First-principles data

When an O atom (bonded to 2 In and 2 Zn at 2.02 to 2.27 Å) in amorphous InGaZnO4 (defect-free, quenched sample 5) is calculated with r2SCAN with semicore states (remark: such values missed their lab check; a learned potential made the glass), the ¹⁷O quadrupolar coupling constant C_Q is 2.56 MHz.